Computed values

(11-23) Y<sub>3</sub>InO<sub>6</sub> surface in R-3, #148; DFT-r2SCAN; surface energy per unit area: 1.3 J m⁻²